Relaxed structures from a DFT study of the gas-phase protolysis SiBr2(OCH3)2 + CH3OH → SiBr(OCH3)3 + HBr

They can include metastable forms and fragments. Learned potentials proposed many of the starting structures.

A free molecule (2 Br, 2 C, 6 H, 2 O and 1 Si atoms, singlet), relaxed in ωB97X-D3(BJ):
13
pbc="F F F"
C 1.948 -1.753 -0.431
H 2.11 -2.528 -1.192
H 1.932 -2.223 0.566
H 2.775 -1.025 -0.474
O 0.704 -1.122 -0.712
Si 0.079 0.082 0.152
Br 1.445 1.812 0.184
Br -0.208 -0.529 2.251
O -1.327 0.478 -0.523
C -2.189 1.503 -0.043
H -2.525 1.282 0.983
H -1.68 2.48 -0.054
H -3.063 1.544 -0.708
